First-principles data

## Br_N in free-standing monolayer h-BN
dielectric-dependent range-separated hybrid r2SCAN results
remark: the conduction band edge is a weakly bound state; such values missed their lab check
transition level below conduction band (+2/+1): 6.93 eV
transition level below conduction band (+1/0): 6.25 eV
transition level below conduction band (0/-1): 1.10 eV

## vacant O site in amorphous In–Zn oxide (In:Zn = 1:5), O coordination 2 In + 2 Zn, mean of 3 sites
HSE06 hybrid DFT results
remark: a learned potential made the glass; not checked against measurements; the RPA puts such levels lower in energy; some of its traps are shallow in r2SCAN, and may ionise in a larger cell
transition level below conduction band (+2/0): -0.12 eV
transition level below conduction band (+2/0, after any downhill hop at each charge): -0.18 eV
transition level below conduction band (+2/0, with both charges kept at one site): -0.12 eV

## N on O's site in amorphous In-Ga-Zn oxide (In:Ga:Zn = 1:1:4), at an O site originally bonded to Zn at 1.87 Å, Zn at 1.92 Å, Zn at 1.93 Å, In at 2.24 Å
HSE06 hybrid DFT results
remark: a learned potential made the glass; not checked against measurements, and a related check on crystals missed; the RPA puts such levels lower in energy; one site in one model
transition level below conduction band (+1/-1): 0.62 eV

## interstitial O in amorphous InGaZnO4 (cooled at 270 K/ps), at a site where it rests at charge 0 as a peroxide ion, with O bonded to Ga at 1.84 Å, Zn at 2.01 Å, and O bonded to In at 2.13 Å
HSE06 (relaxed in HSE06) results
remark: a learned potential made the glass; not checked against measurements, and a related check on crystals missed; the RPA puts such levels lower in energy; one site in one model
transition level below conduction band (0/-2): 1.02 eV

## F_O defect in a-In-Ga-Zn-O with a cation ratio of In:Ga:Zn = 4:2:3, O site, d(In–O) = 2.07, 2.10, 2.17 Å in the defect-free cell
DD-PBE0 results
remark: a learned potential made the glass; not checked against measurements; one site in one model; the ion has left its site, so it's more like an interstitial near a neutral vacancy
transition level below conduction band (+1/-1): -0.48 eV

## a-In-Ga-Zn-O (In:Ga:Zn = 2:1:2) containing an H_i defect, site-averaged
DD-PBE0 results
remark: a learned potential made the glass; not checked against measurements
transition level below conduction band (+1/-1, counting only the hydride at -1): -0.70 eV

## N_O in amorphous In-Ga oxide (In:Ga = 2:1), on a host O site, original nearest neighbours Ga (1.86 Å), Ga (1.94 Å) and In (2.26 Å)
HSE06 (relaxed in HSE06) results
remark: a learned potential made the glass; not checked against measurements, and a related check on crystals missed; one site in one model
transition level below conduction band (+1/0): 0.07 eV
transition level below conduction band (0/-1): 0.97 eV
transition level above valence band (+1/-1): 1.93 eV
transition level above valence band (+1/0): 2.38 eV
transition level above valence band (0/-1): 1.49 eV

## N on O's site in amorphous Ga-Zn oxide (Ga:Zn = 2:1), at an O site originally bonded to Ga at 1.86 Å, Ga at 1.92 Å, Ga at 2.02 Å
HSE06 (relaxed in HSE06) results
remark: a learned potential made the glass; not checked against measurements, and a related check on crystals missed; the RPA puts such levels lower in energy; one site in one model; includes a lasting rearrangement of the glass
transition level below conduction band (+1/-1): 1.53 eV

## F on O's site in amorphous In-Ga oxide (In:Ga = 1:1), at an O site originally bonded to Ga at 1.84 Å, Ga at 1.85 Å, In at 2.18 Å
HSE06 (relaxed in HSE06) results
remark: a learned potential made the glass; not checked against measurements; one site in one model
transition level below conduction band (+1/-1): -0.87 eV

## interstitial O₂ in a-InGaZnO with In:Ga:Zn = 1:3:6, cavity-adjacent position occupied in the 0 charge state by spin-triplet O₂, both O atoms uncoordinated by metal
HSE06 hybrid DFT results
remark: a learned potential made the glass; not checked against measurements, and a related check on crystals missed; one site in one model; includes a lasting rearrangement of the glass
transition level below conduction band (0/-2): 1.36 eV
transition level below conduction band (-1/-2): 1.61 eV

## self-trapped holes (a peroxide at charge +2) in amorphous In-Ga-Zn oxide (In:Ga:Zn = 1:3:2), on atoms within a few Å of an O site at the top of the valence band, originally bonded to Zn at 1.90 Å, Zn at 1.91 Å, In at 2.06 Å
DD-PBE0 results
remark: a learned potential made the glass; not checked against measurements, and a related check on crystals missed; one site in one model
transition level below conduction band (+2/0): 2.75 eV
transition level above valence band (+2/0): 1.23 eV

## F_O in amorphous Ga-Zn oxide (Ga:Zn = 5:1), O site, d(Ga–O) = 1.82, 1.84, 1.95 Å in the defect-free cell
HSE06 (relaxed in HSE06) results
remark: a learned potential made the glass; not checked against measurements; one site in one model; may include the glass's own relaxation; the ion has left its site, so it's more like an interstitial near a neutral vacancy
transition level below conduction band (+1/-1): 0.15 eV

## interstitial O in amorphous In-Zn-O with an In/Zn atomic ratio of 1/2, at a site where it rests at charge 0 as a peroxide ion, with O bonded to Zn at 2.00 Å, Zn at 2.07 Å, In at 2.24 Å, and O bonded to In at 2.19 Å, In at 2.51 Å
r2SCAN meta-GGA results
remark: a learned potential made the glass; not checked against measurements, and a related check on crystals missed; a single hole may be bound too weakly; one site in one model; a lower form of another sort isn't counted
transition level below conduction band (0/-1): 0.02 eV
transition level above valence band (0/-1): 1.01 eV

## F on O's site in amorphous In-Ga oxide (In:Ga = 1:2), at an O site originally bonded to Ga at 1.78 Å, In at 2.05 Å, In at 2.12 Å
HSE06 hybrid DFT results
remark: a learned potential made the glass; not checked against measurements; one site in one model; includes a lasting rearrangement of the glass
transition level below conduction band (+1/-1): -0.27 eV

## N on O's site in amorphous In-Ga-Zn oxide (In:Ga:Zn = 1:2:1), at an O site originally bonded to Zn at 1.93 Å, Zn at 1.94 Å, Zn at 2.01 Å, Ga at 2.02 Å
HSE06 (relaxed in HSE06) results
remark: a learned potential made the glass; not checked against measurements, and a related check on crystals missed; the RPA puts such levels lower in energy; one site in one model
transition level below conduction band (+1/-1): 0.92 eV

## peroxo species hosting self-trapped holes (charge state +2) in amorphous In-Ga-Zn-O (cation composition 5:1:6), avg. of sites at the VB top
r2SCAN meta-GGA results
remark: a learned potential made the glass; not checked against measurements, and a related check on crystals missed
transition level below conduction band (+2/0): 1.26 eV
transition level above valence band (+2/0): -0.18 eV

## N_O in amorphous In-Ga oxide (In:Ga = 3:1), fourfold O site in the pristine host, with Ga at 1.91 Å and In at 2.20, 2.21 and 2.33 Å
DD-PBE0 results
remark: a learned potential made the glass; not checked against measurements, and a related check on crystals missed; a single hole may be bound too weakly; one site in one model
transition level below conduction band (+1/0): 0.29 eV
transition level below conduction band (0/-1): 1.62 eV
transition level above valence band (+1/0): 2.73 eV
transition level above valence band (0/-1): 1.40 eV

## interstitial O₂ in a-InGaZnO with In:Ga:Zn = 2:1:1, site bordering a void, geometry at charge 0: spin-triplet O₂, one O without metal bonds, the other with d(O–Zn) = 2.49 Å
HSE06 (relaxed in HSE06) results
remark: a learned potential made the glass; not checked against measurements, and a related check on crystals missed; one site in one model
transition level below conduction band (0/-1): 0.44 eV

## an interstitial O2 molecule in amorphous In-Ga-Zn oxide (In:Ga:Zn = 1:1:2), mean over sites beside voids
HISS results
remark: a learned potential made the glass; not checked against measurements, and a related check on crystals missed
transition level below conduction band (0/-2): 0.96 eV
transition level below conduction band (0/-1): 0.99 eV
transition level below conduction band (-1/-2): 0.93 eV

## F_O defect in a-In-Ga-Zn-O with a cation ratio of In:Ga:Zn = 1:4:1, O site, d(Ga–O) = 1.81, 1.93, 1.94 Å in the defect-free cell
DD-PBE0 results
remark: a learned potential made the glass; not checked against measurements; one site in one model; the ion has left its site, so it's more like an interstitial near a neutral vacancy
transition level below conduction band (+1/-1): -0.03 eV

## F_O defect in a-In-Ga-Zn-O with a cation ratio of In:Ga:Zn = 5:1:3, fourfold O site in the pristine host, with Ga at 1.88 Å and In at 2.16, 2.18 and 2.23 Å
HSE06 hybrid DFT results
remark: a learned potential made the glass; not checked against measurements; one site in one model; includes a lasting rearrangement of the glass
transition level below conduction band (+1/-1): -0.94 eV

## amorphous In₂O₃ with one O atom replaced by F, 4-fold O site, pre-defect In–O distances 2.13/2.14/2.31/2.34 Å
HSE06 (relaxed in HSE06) results
remark: a learned potential made the glass; not checked against measurements; one site in one model; the ion has left its site, so it's more like an interstitial near a neutral vacancy; the glass itself moved as HSE06 relaxed it
transition level below conduction band (+1/-1): -0.49 eV

## two H sitting in one O vacancy of amorphous In-Ga-Zn oxide having In:Ga:Zn = 3:1:2, site-averaged
HISS results
remark: a learned potential made the glass; not checked against measurements
transition level below conduction band (+2/0): -0.56 eV
transition level below conduction band (+2/0, after any downhill hop at each charge): -0.47 eV

## an O vacancy in amorphous In-Ga-Zn oxide (In:Ga:Zn = 2:3:1), 174-atom sample no. 4
HSE06 (relaxed in HSE06) results
remark: a learned potential made the glass; not checked against measurements; the RPA puts such levels lower in energy; corrected for the glass's own relaxation
transition level below conduction band (+2/0, between each charge's most stable site): -0.04 eV